Simulation summary

According to PBEsol (partly with r2SCAN force constants) + T-matrix and Boltzmann transport, an O-for-N substitution (O(N)) in zinc-blende BN (charge +1, no free-carrier scattering, 1e20 defects/cm³) (remark: the same calculation in r2SCAN missed its lab check on dopants that give free carriers; the defect's scattering is probably a little low) has a κ_lat at room temperature with the defect modeled as a pure force-constant perturbation of 721 W/(m K).
According to r2SCAN + Boltzmann transport (3- and 4-phonon and isotope scattering), alpha-Al2O3 in R-3c (averaged over directions) (remark: not checked against measurements) has a phonon thermal conductivity kph at room temperature for a Casimir length of 20 nm of 13.3 W/(m K), a phonon thermal conductivity kph at room temperature for a Casimir length of 100 nm of 22.7 W/(m K) and a phonon thermal conductivity kph at room temperature for a Casimir length of 1000 nm of 33.6 W/(m K).
At the r2SCAN + T-matrix and Boltzmann transport level, an In-for-Si substitution (In(Si)) in 3C-CSi in F-43m (charge -1, no free-carrier scattering, 1e20 defects/cm³) (remark: this method missed its lab check on dopants that give free carriers; the defect's scattering is probably a little low; may not be converged in the phonon mesh) shows a phonon thermal conductivity kph at room temperature for a Casimir length of 20 nm of 30.8 W/(m K), a phonon thermal conductivity kph at room temperature for a Casimir length of 100 nm of 68.3 W/(m K) and a phonon thermal conductivity kph at room temperature for a Casimir length of 1000 nm of 108 W/(m K).
At the PBEsol (partly with r2SCAN force constants) + T-matrix and Boltzmann transport level, Si on B's site in cubic BAs in F-43m (charge +1, no free-carrier scattering, 1e20 defects/cm³) (remark: the same calculation in r2SCAN missed its lab check on dopants that give free carriers) shows a phonon thermal conductivity kph at room temperature for a Casimir length of 20 nm of 20.6 W/(m K), a phonon thermal conductivity kph at room temperature for a Casimir length of 100 nm of 65.8 W/(m K) and a phonon thermal conductivity kph at room temperature for a Casimir length of 1000 nm of 171 W/(m K).
At the PBEsol (partly with r2SCAN force constants) + T-matrix and Boltzmann transport level, Be on Ga's site in wurtzite GaN in P63mc (charge -1, no free-carrier scattering, 1e20 defects/cm³) (remark: the same calculation in r2SCAN missed its lab check on dopants that give free carriers; the defect's scattering is probably a little low) shows an in-plane (⊥ c) lattice thermal conductivity at room temperature of 153 W/(m K) and a phonon thermal conductivity parallel to the c-axis at room temperature of 147 W/(m K).
According to r2SCAN + T-matrix and Boltzmann transport, a Zr-for-In substitution (Zr(In)) in bixbyite In₂O₃ (C2-symmetric In site, charge +1, no free-carrier scattering, 1e20 defects/cm³) (remark: this method missed its lab check on dopants that give free carriers) has a lattice thermal conductivity κL at room temperature in the mass-only approximation for defect scattering of 13.4 W/(m K).
At the r2SCAN + T-matrix and Boltzmann transport level, the N interstitial (Nᵢ) in cubic diamond (C) (neutral, 1 unpaired electron, 1e20 defects/cm³) (remark: this method missed its lab check; leaves out scattering by the defect's spin or reorientation) shows a phonon thermal conductivity kph at room temperature for a Casimir length of 20 nm of 63.6 W/(m K), a phonon thermal conductivity kph at room temperature for a Casimir length of 100 nm of 177 W/(m K) and a phonon thermal conductivity kph at room temperature for a Casimir length of 1000 nm of 395 W/(m K).
At the HSE06 (partly with r2SCAN force constants) + T-matrix and Boltzmann transport level, a Ge-for-In substitution (Ge(In)) in zinc indium gallium oxide (ZnInGaO₄) in R3m (ordered model, charge +1, no free-carrier scattering, 1e20 defects/cm³) (remark: the same calculation in r2SCAN missed its lab check on dopants that give free carriers; the defect's scattering is probably a little low; the real, disordered material conducts heat much less well) shows an in-plane (⊥ c) lattice thermal conductivity at room temperature of 25.9 W/(m K) and a phonon thermal conductivity parallel to the c-axis at room temperature of 18.6 W/(m K).
At the HSE06 (partly with r2SCAN force constants) + T-matrix and Boltzmann transport level, a N-for-O substitution (N(O)) in tetragonal GeO₂ (neutral, 1 unpaired electron, 1e20 defects/cm³) (remark: the same calculation in r2SCAN missed its lab check; leaves out scattering by the defect's spin or reorientation) shows an in-plane (⊥ c) lattice thermal conductivity at room temperature of 42.5 W/(m K) and a phonon thermal conductivity parallel to the c-axis at room temperature of 68.8 W/(m K).
At the PBEsol (partly with r2SCAN force constants) + T-matrix and Boltzmann transport level, an As-for-In substitution (As(In)) in w-InN (charge +2, no free-carrier scattering, 1e20 defects/cm³, averaged over directions) (remark: the same calculation in r2SCAN missed its lab check on dopants that give free carriers; the defect's scattering is probably a little low; the host's gap nearly or wholly closes in this functional) shows a κ_lat at room temperature with the defect modeled as a pure force-constant perturbation of 66.5 W/(m K).
At the r2SCAN + T-matrix and Boltzmann transport level, the Fe interstitial (Feᵢ) in corundum-type Ga₂O₃ (charge +2, 4 unpaired electrons, no free-carrier scattering, 1e20 defects/cm³, averaged over directions) (remark: this method missed its lab check on dopants that give free carriers; the defect's scattering is probably a little low; leaves out scattering by the defect's spin or reorientation) shows a phonon thermal conductivity kph at room temperature for a Casimir length of 20 nm of 4.92 W/(m K), a phonon thermal conductivity kph at room temperature for a Casimir length of 100 nm of 7.07 W/(m K) and a phonon thermal conductivity kph at room temperature for a Casimir length of 1000 nm of 10.2 W/(m K).
At the HSE06 (partly with r2SCAN force constants) + T-matrix and Boltzmann transport level, Tl on Si's site in diamond cubic Si in Fd-3m (charge -1, no free-carrier scattering) (remark: the same calculation in r2SCAN missed its lab check on dopants that give free carriers) shows a lattice heat conductivity for 1 × 10¹⁷ defects per cubic centimetre at room temperature of 171 W/(m K), a lattice thermal conductivity at room temperature for a defect concentration of 1 × 10¹⁸ cm⁻³ of 159 W/(m K), a κph (T = 300 K, n_def = 1 × 10¹⁹ cm⁻³) of 126 W/(m K) and a lattice thermal conductivity at room temperature for a defect concentration of 1 × 10²⁰ cm⁻³ of 60.6 W/(m K).